## hexagonal NdPdAs in No. 194, electrons
r2SCAN with spin–orbit coupling results
remark: The undoped crystal's own electrons and holes change the coefficient by 10 μV/K or more up to 10²¹ per cm³ at 300 K, up to 10²¹ at 600 K and up to 10²¹ at 900 K, and the second set's often at heavier doping and lower temperature too. Those values hang on the overlap, and on giving electrons and holes the same relaxation time. r2SCAN can close a real gap. In the DFT code and without spin-orbit coupling, HSE06 gives these bands no gap
S (900 K, doping 1e+18 cm⁻³): -15 μV K⁻¹
S (900 K, doping 1e+19 cm⁻³): -15 μV K⁻¹
S (900 K, doping 1e+20 cm⁻³): -17 μV K⁻¹
S (900 K, doping 1e+21 cm⁻³): -39 μV K⁻¹

## orthorhombic Li2BaSi in No. 59, electrons
HSE06 with spin–orbit coupling results
S (900 K, doping 1e+18 cm⁻³): 15 μV K⁻¹
S (900 K, doping 1e+19 cm⁻³): 11 μV K⁻¹
S (900 K, doping 1e+20 cm⁻³): -26 μV K⁻¹
S (900 K, doping 1e+21 cm⁻³): -63 μV K⁻¹

## orthorhombic Ba2Ge in No. 62, electrons
HSE06 with spin–orbit coupling results
S (900 K, doping 1e+18 cm⁻³): -71 μV K⁻¹
S (900 K, doping 1e+19 cm⁻³): -193 μV K⁻¹
S (900 K, doping 1e+20 cm⁻³): -164 μV K⁻¹
S (900 K, doping 1e+21 cm⁻³): -80 μV K⁻¹

## trigonal Ge2Sb2Se5 in No. 164, electrons
HSE06 with spin–orbit coupling results
S (900 K, doping 1e+18 cm⁻³): -26 μV K⁻¹
S (900 K, doping 1e+19 cm⁻³): -30 μV K⁻¹
S (900 K, doping 1e+20 cm⁻³): -63 μV K⁻¹
S (900 K, doping 1e+21 cm⁻³): -76 μV K⁻¹

## monoclinic Bi2Se3 in No. 12, electrons
HSE06 with spin–orbit coupling results
S (900 K, doping 1e+18 cm⁻³): -227 μV K⁻¹
S (900 K, doping 1e+19 cm⁻³): -305 μV K⁻¹
S (900 K, doping 1e+20 cm⁻³): -154 μV K⁻¹

## Ba3Se2S in P-3m1, electrons
HSE06 with spin–orbit coupling results
S (900 K, doping 1e+18 cm⁻³): -639 μV K⁻¹
S (900 K, doping 1e+19 cm⁻³): -441 μV K⁻¹
S (900 K, doping 1e+20 cm⁻³): -248 μV K⁻¹
S (900 K, doping 1e+21 cm⁻³): -87 μV K⁻¹

## Sr4Nb2O9 in P63/m, electrons
r2SCAN with spin–orbit coupling results
S (900 K, doping 1e+18 cm⁻³): -765 μV K⁻¹
S (900 K, doping 1e+19 cm⁻³): -566 μV K⁻¹
S (900 K, doping 1e+20 cm⁻³): -368 μV K⁻¹
S (900 K, doping 1e+21 cm⁻³): -171 μV K⁻¹

## monoclinic Sr2ZnSbP in No. 11, electrons
HSE06 with spin–orbit coupling results
S (900 K, doping 1e+18 cm⁻³): -541 μV K⁻¹
S (900 K, doping 1e+19 cm⁻³): -494 μV K⁻¹
S (900 K, doping 1e+20 cm⁻³): -300 μV K⁻¹
S (900 K, doping 1e+21 cm⁻³): -121 μV K⁻¹